Q: What does RPBE//rev-vdW-DF2 give for the reaction Ir(cod)(Cp)* → Ir(cyclo[CCHCHCHCH])(cod)* + H* on Ir(111) precovered with 5.6 CO per nm² (1.61 nm² cell, cod: 1,5-cyclooctadiene) (remark: the barrier may be too low, as DFT didn't follow the whole path; the reactant is unbound in this method, so this means little)?
A: The activation barrier relative to the adsorbed reactant is 0.39 eV.

Q: What does rev-vdW-DF2 give for the reaction Rh(acac)(cod)* → Rh(acac)* + cod* on Rh(111) precovered with 7.6 O per nm² (1.57 nm² cell, acac: acetylacetonate, cod: 1,5-cyclooctadiene) (remark: this method missed its lab check on clean surfaces' barriers; the layer rearranges into a higher form than its reference, and a lower one may exist; the layer has a lower arrangement that the search missed; the search may have missed a lower arrangement of the layer; only an estimate, as no saddle converged)?
A: The activation barrier relative to the adsorbed reactant is 1.35 eV.

Q: What does RPBE//rev-vdW-DF2 give for HCOOH* → HCOO* + H* on Mo(110) precovered with 1.7 (CH3)3CN/nm² (1.75 nm² cell) (remark: further bonds break past the saddle)?
A: The activation barrier relative to the adsorbed reactant is 0.48 eV and the reverse activation barrier from the separately adsorbed products is 1.72 eV.

Task: estimate the r2SCAN+rVV10//rev-vdW-DF2 result for the reaction chd* → cyclo[CH2CHCHCHCHCH]* + H* on Ru(0001) precovered with 1.3 PhEt per nm² (1.59 nm² cell, PhEt: ethylbenzene, chd: 1,3-cyclohexadiene) (remark: the same calculation in rev-vdW-DF2 missed its lab check on clean surfaces' barriers; the top lies below the separated reactants or products).
Answer: activation barrier relative to the adsorbed reactant -0.01 eV

Task: estimate the optB88-vdW//rev-vdW-DF2 result for the reaction Cu(cyclo[CCH2CH2CHCHCH2CH2CH])(hfac)* → Cu(hfac)* + cyclo[CCH2CH2CHCHCH2CH2CH]* on Al/Cu-terminated θ-CuAl2(101) (hfac: hexafluoroacetylacetonate) (remark: the same calculation in rev-vdW-DF2 missed its lab check; the saddle has no imaginary mode on a rigid slab; the barrier may be too low, as DFT didn't follow the whole path).
Answer: activation barrier relative to the adsorbed reactant 0.34 eV

Task: estimate the rev-vdW-DF2 result for the SiH3CH3* → SiH2CH3* + H* elementary reaction on Si-terminated CoSi2 ((111) facet) with 3.4 ethylcyclopentadienyl groups per nm² preadsorbed (1.49 nm² cell) (remark: this method missed its lab check on clean surfaces' barriers; the layer has a lower arrangement that the search missed; the barrier may be too high, as the path starts above the reactants' lowest state).
Answer: activation barrier relative to the adsorbed reactant 1.44 eV and apparent activation barrier, referenced to the gas-phase reactant 1.13 eV

Q: What does optB88-vdW//rev-vdW-DF2 give for H transfer from adsorbed CHCHNH2 to the Ni/Si-terminated NiSi(010) surface (unit cell with b < a < c) to give CHCHNH* and H* (remark: the same calculation in rev-vdW-DF2 missed its lab check)?
A: The activation barrier relative to the adsorbed reactant is 0.56 eV.

Task: estimate the optB88-vdW//rev-vdW-DF2 result for the reaction Hf(cyclo[CCHCHCHCH])(CH3)2(Cp)* → Hf(CH3)2(Cp)* + cyclo[CCHCHCHCH]* on Hf/N-terminated HfN(100) (remark: the same calculation in rev-vdW-DF2 missed its lab check; a much lower path may exist).
Answer: activation barrier relative to the adsorbed reactant 2.37 eV

Task: estimate the rev-vdW-DF2 result for the reaction CH3CH(CH2)NCHCHNCH(CH3)CH3* → CH3CH(CH3)NCHCHNC(CH2)CH3* + H* on Al-terminated NiAl(100) (remark: this method missed its lab check).
Answer: activation barrier relative to the adsorbed reactant 0.76 eV